Calculated properties

Sc2InPuO8 in Cmmm; r2SCAN shifted to the HSE06 gap; a-axis refractive index at 589 nm: 2.48; refractive index along the b axis at 589 nm: 2.34; refractive index for 589 nm light polarised parallel to the c-axis: 2.53
H3S2 in P1; r2SCAN+rVV10 shifted to the HSE06 gap; n(589 nm) at 21° from the a axis: 1.77; refractive index n for 589 nm light polarised at 30° to the c axis: 1.83; refractive index at 589 nm for light polarized at 45° to b: 2.03
TlBr2 in I41/a; r2SCAN+rVV10 shifted to the HSE06 gap; ordinary refractive index at 589 nm: 2.33; refractive index for 589 nm light polarised parallel to the c-axis: 2.32
Ba3Fe(BO3)3 in R-3; r2SCAN+U shifted to the HSE06 gap; ordinary refractive index at 589 nm: 1.85; refractive index for 589 nm light polarised parallel to the c-axis: 1.88
C22H32CuF2N4O6 in P-1; r2SCAN+rVV10 shifted to the HSE06 gap; refractive index at 589 nm for light polarized at 31° to b: 1.54; n(589 nm) at 47° from the a axis: 1.70; refractive index n for 589 nm light polarised at 37° to the c axis: 1.73
PuBr2Cl6 in C2/c; r2SCAN+rVV10 shifted to the HSE06 gap; a-axis refractive index at 589 nm: 1.86; refractive index along the b axis at 589 nm: 2.21; index of refraction at 589 nm for light polarized perpendicular to the ab-plane: 2.42
SrGa2S4 (strontium thiogallate) in Fddd; r2SCAN shifted to the HSE06 gap; a-axis refractive index at 589 nm: 2.35; refractive index along the b axis at 589 nm: 2.27; refractive index for 589 nm light polarised parallel to the c-axis: 2.21
BiPS4 in Ibca; r2SCAN+rVV10 shifted to the HSE06 gap; a-axis refractive index at 589 nm: 3.07; refractive index along the b axis at 589 nm: 3.09; refractive index for 589 nm light polarised parallel to the c-axis: 3.02
K2Cm2Ti3O10 in I4/mmm; r2SCAN shifted to the HSE06 gap; ordinary refractive index at 589 nm: 2.18; refractive index for 589 nm light polarised parallel to the c-axis: 2.22
NaCrW2O8 in P2/c; r2SCAN+U shifted to the HSE06 gap; refractive index along the b axis at 589 nm: 2.17; n(589 nm) at 19° from the a axis: 2.22; refractive index n for 589 nm light polarised at 19° to the c axis: 2.24
Na3Mn(BO3)(PO4) in P21/m; r2SCAN+U shifted to the HSE06 gap; refractive index along the b axis at 589 nm: 1.56; refractive index nearly perpendicular to (100) at a wavelength of 589 nm: 1.67; refractive index n for 589 nm light polarised at 7° to the c axis: 1.78
Bi4SnTe7 in P-3m1; r2SCAN+rVV10 shifted to the HSE06 gap; ordinary refractive index at 589 nm: 6.35; refractive index for 589 nm light polarised parallel to the c-axis: 6.97
La2Ni2O5 in C2/c; r2SCAN+U shifted to the HSE06 gap; n(589 nm) nearly ⊥ ab: 2.32; refractive index along the b axis at 589 nm: 2.38; n(589 nm) at 7° from the a axis: 2.43
C10H6N2O4S2 in P2_1/c; r2SCAN+rVV10 shifted to the HSE06 gap; refractive index along the b axis at 589 nm: 1.17; refractive index n for 589 nm light polarised at 14° to the c axis: 1.80; n(589 nm) at 46° from the a axis: 2.11
penkvilksite-1M (Na2TiSi4O11·2H2O); r2SCAN shifted to the HSE06 gap; n(589 nm) at 54° from the a axis: 1.63; refractive index along the b axis at 589 nm: 1.63; refractive index n for 589 nm light polarised at 31° to the c axis: 1.65
Ba2CaSnS4 in P2/m; r2SCAN+rVV10 shifted to the HSE06 gap; n(589 nm) at 9° from the a axis: 2.64; refractive index along the b axis at 589 nm: 2.68; n(589 nm) nearly ⊥ ab: 2.68
RbMnAs in P4/nmm; r2SCAN+rVV10 shifted to the HSE06 gap; ordinary refractive index at 589 nm: 3.41; refractive index for 589 nm light polarised parallel to the c-axis: 3.02
Pr6RuBr10 in P-1; r2SCAN+rVV10 shifted to the HSE06 gap; n(589 nm) at 9° from the a axis: 2.13; refractive index at 589 nm for light polarized at 22° to b: 2.65; refractive index n for 589 nm light polarised at 37° to the c axis: 2.78
Sr2Ru3O10 in P-1; r2SCAN shifted to the HSE06 gap; refractive index at 589 nm for light polarized at 47° to b: 2.95; refractive index n for 589 nm light polarised at 19° to the c axis: 3.37; n(589 nm) at 6° from the a axis: 3.49
C10H16MoN6 in P-1; r2SCAN+rVV10 shifted to the HSE06 gap; refractive index n for 589 nm light polarised nearly perpendicular to (010): 1.79; refractive index n for 589 nm light polarised at 35° to the c axis: 1.89; n(589 nm) at 19° from the a axis: 2.63
NpZrS4 in C2/m; r2SCAN+rVV10 shifted to the HSE06 gap; refractive index nearly perpendicular to (100) at a wavelength of 589 nm: 2.54; refractive index along the b axis at 589 nm: 2.94; refractive index n for 589 nm light polarised at 3° to the c axis: 3.03
C14H6CoKN2O8 in I4_1/a; r2SCAN+rVV10 shifted to the HSE06 gap; ordinary refractive index at 589 nm: 1.80; refractive index for 589 nm light polarised parallel to the c-axis: 1.97
Rb2MnSnI6 in R-3; r2SCAN+U+rVV10 shifted to the HSE06 gap; ordinary refractive index at 589 nm: 2.46; refractive index for 589 nm light polarised parallel to the c-axis: 2.41
PbPu2Cl8 in C2/m; r2SCAN+rVV10 shifted to the HSE06 gap; refractive index along the b axis at 589 nm: 1.78; refractive index n for 589 nm light polarised at 32° to the c axis: 1.82; n(589 nm) at 19° from the a axis: 1.87
Na2Cr2PuS6 in C2/m; r2SCAN shifted to the HSE06 gap; index of refraction at 589 nm for light polarized perpendicular to the ab-plane: 2.39; a-axis refractive index at 589 nm: 2.95; refractive index along the b axis at 589 nm: 2.98
Sr4V4O11 in Pm; r2SCAN+U shifted to the HSE06 gap; n(589 nm) at 45° from the a axis: 2.49; refractive index n for 589 nm light polarised at 44° to the c axis: 3.40; refractive index along the b axis at 589 nm: 5.12
AgCd(SO4)2 in C2/m; r2SCAN shifted to the HSE06 gap; refractive index at 589 nm for light polarized at 17° to b: 1.25; refractive index n for 589 nm light polarised at 41° to the c axis: 2.17; n(589 nm) at 46° from the a axis: 2.79
Gd2Si2O7 in P-1; r2SCAN shifted to the HSE06 gap; refractive index n for 589 nm light polarised at 36° to the c axis: 1.77; refractive index at 589 nm for light polarized at 19° to b: 1.78; n(589 nm) at 37° from the a axis: 1.80
PbIn2NpCl8 in P2/m; r2SCAN+rVV10 shifted to the HSE06 gap; refractive index n for 589 nm light polarised at 48° to the c axis: 1.85; refractive index along the b axis at 589 nm: 2.00; n(589 nm) at 36° from the a axis: 2.06
C16H18NO3P in P-1; r2SCAN+rVV10 shifted to the HSE06 gap; refractive index n for 589 nm light polarised at 38° to the c axis: 1.56; refractive index at 589 nm for light polarized at 45° to b: 1.85; n(589 nm) at 45° from the a axis: 1.87
Na4Y3BiO8 in R-3m; r2SCAN shifted to the HSE06 gap+SOC; ordinary refractive index at 589 nm: 2.07; refractive index for 589 nm light polarised parallel to the c-axis: 1.94
C14H6Br2S4 in P21/c; r2SCAN+rVV10 shifted to the HSE06 gap; n(589 nm) at 15° from the a axis: 1.79; refractive index along the b axis at 589 nm: 2.25; refractive index n for 589 nm light polarised at 19° to the c axis: 3.48